Computed values

Q: What does r2SCAN give for a-HfO2-TiO2-La2O3 (molar ratio 57.1:37:5.8) (remark: a learned potential made the glass)?
A: The total dielectric constant (electronic + ionic) is 22.5.

Task: estimate the a learned potential result for a-SiO2-MgO (molar ratio 90:10).
Answer: mass density (ρ) 2.243 g cm⁻³, number density of atoms 67.41 atoms/nm³ and mean coordination of the cations 4.033

Task: estimate the r2SCAN result for a-Ge41Te31As20Se8 (remark: a learned potential made the glass).
Answer: total dielectric constant (electronic + ionic) 23.4

Task: estimate the r2SCAN+rVV10 result for amorphous Hf76Ti24 oxide (remark: a learned potential made the glass).
Answer: mass density (ρ) 8.225 g cm⁻³, Young's modulus E 144 GPa, average cation coordination 6.30, average distance between bonded atoms 2.075 Å and formation energy relative to the pure elements -3.63 eV/atom

Q: What does r2SCAN with HSE06's shift give for a-TiO2-BaO-Nb2O5 (molar ratio 73.1:19.4:7.5) (remark: a learned potential made the glass)?
A: The calculated optical band gap (Tauc) is 4.27 eV and the n at 633 nm is 2.207.

Task: estimate the r2SCAN with HSE06's shift result for amorphous Sb20Ge8Se57Te15 (remark: a learned potential made the glass; this method failed a lab check: Tauc gap, between like materials).
Answer: calculated optical band gap (Tauc) 1.19 eV

Q: What does r2SCAN give for amorphous Sn42In32Ge26 oxide (remark: a learned potential made the glass)?
A: The total dielectric constant (electronic + ionic) is 13.8.

Q: What does r2SCAN with HSE06's shift give for a-La0.51Al0.49O0.64N0.57 (remark: a learned potential made the glass)?
A: The calculated optical band gap (Tauc) is 3.48 eV and the n at 633 nm is 2.201.